- orthorhombic Sc3Fe4Ge4 (space group No. 71): r²SCAN formation enthalpy -0.5 eV per atom
- orthorhombic Sr5As4 (space group No. 64): r2SCAN+rVV10 effective mass of holes in the c direction 0.45 m₀, b-axis hole effective mass 0.79 m₀